A neutral vacancy on the Fe sublattice (V_{Fe}) (next to 8 Ni and 4 Pt) in Fe2CoPt2Ni3 (P4mm) (32-site supercell) was studied in PBEsol, where its density of states within about 0.4 eV of the Fermi level equals 0.939 states/eV per atom, its spin polarisation near the Fermi level equals -45.03 %, its net spin moment of the cell equals 37.17 μB and its largest spin moment on one atom equals 2.936 μB.
Within HISS, the Sc5SeS5 (100) surface (C2/m) (d_slab = 16.4 Å) (remark: doubtful: it includes the strain energy of another functional's geometry) is found to have a surface energy of 1.51 J/m².
the InGaBP3 (010) surface (Cm) (d_slab = 9.1 Å) was studied in r²SCAN, where its surface energy equals 0.67 J/m².
Within r²SCAN, a neutral vacancy on the vanadium sublattice (v_{V}) in VGe2 (I4/mmm) (27-site supercell) is found to have a mean outward shift of the defect site's first shell of neighbours of 0.014 Å and a largest shift of a host atom of 0.053 Å.
CaPb2SnTe2S2 (P2/m) was studied in r²SCAN (remark: doubtful: the cell's symmetry or starting geometry may have kept it from a lower structure), where its calculated band gap equals 0.27 eV.
Cl at the S position (Cl_{S}) (site 2 of 3) in ordered PbS0.875Se0.125 (Cmmm) (substitution level 1/14) was studied in r²SCAN, where its lattice constant a equals 8.504 Å, its lattice constant b equals 24.06 Å, its lattice constant c equals 4.262 Å, its mean distance from the doped site to its 6 nearest neighbours equals 3.143 Å and its change in volume per atom equals 0.906 %.
Within HSEsol, the VB3 (11-20) surface (R-3m) (d_slab = 4.4 Å) is found to have a calculated band gap of 0.00 eV.
NaVF4 (P2_1/c) was studied in PBEsol+DMFT, where its largest lasting moment of a d shell in the paramagnet equals 1.964 μB and its largest instantaneous moment of a d shell equals 2.083 μB.